formula	symmetry	case	functional	remark	result
orthorhombic Ag2Cu(110) surface	Fmmm, orthorhombic	t_film = 7.6 Å	BEEF-vdW	doubtful: it includes the strain energy of another functional's geometry	specific surface energy 1.0 J/m²
tetragonal RbKNa2Se2	P4mm, tetragonal	-	PBEsol	-	volume 29 Å^3/atom
tetragonal Hg4S2SeTe	I-42m, tetragonal	-	PBEsol	-	a-axis lattice constant 6.108 Å; cell length c 12.23 Å
orthorhombic Cd3Hg3Zn2Se8	Cmm2, orthorhombic	neutral V(Hg) center (site 1 of 2), 32-site supercell	PBEsol	-	computed width of the largest electronic gap close to E_F 0.246 eV; computed E_LUMO − E_HOMO 0.000 eV
orthorhombic SrAuP	Pmmm, orthorhombic	neutral V(P) center, 24-atom supercell, referenced to the pure elements	PBEsol	-	defect formation energy 1.7 eV
UPbO4	Pbcm	Ga substituting for Pb, 1 in 4	LDA+U	-	computed E_LUMO − E_HOMO 0.000 eV
orthorhombic WMoS3Se	Pmc2_1, orthorhombic	two-dimensional (2D) nanosheet, 3-layer	HISS+SOC	doubtful	ionization energy 6.3 eV
tetragonal BeCN2(110) surface	I-42d, tetragonal	t_film = 13.6 Å	BEEF-vdW	-	computed energy band gap 4.4 eV
tetragonal Hg2STe	I-42d, tetragonal	Br(S) center, on 1 of 8 sublattice sites	HSE06	doubtful: the k-mesh, or the interpolation on it, may be too coarse	energy of substitution -0.1 eV
trigonal MgZrPd	P31m, trigonal	neutral B(i) center, 27-site supercell	r2SCAN	-	maximum displacement of a host atom from its unrelaxed position 0.446 Å
gamma′-TaCo3	-	Bi(Ta) center, on 1 of 8 sublattice sites	r2SCAN+rVV10	-	energy of substitution 3.2 eV
SrGeN2	P21/c	(001) surface, 7.9 Å film	HSE06	-	⟨d_NN⟩ 1.969 Å; slab thickness d between the centres of the outermost atoms 6.854 Å; shortest interatomic distance 1.773 Å
tetragonal Ga2GeSe(110) surface	I-42d, tetragonal	t_film = 4.0 Å	PBEsol	-	electron affinity 3.8 eV
cubic Rh2CuGe	Fm-3m, cubic	Fe(Rh) center, on 1 of 16 sublattice sites	PBEsol	-	energy of substitution 1.1 eV
CoNi	I41/amd	Pt substituting for Co, 1 in 16	r2SCAN+rVV10	-	energy of substitution -0.1 eV
tetragonal AgCu9(101) surface	P4/m, tetragonal	t_film = 12.2 Å	SOGGA	doubtful	DOS near E_F (about ±0.2 eV) 0.301 states/eV per atom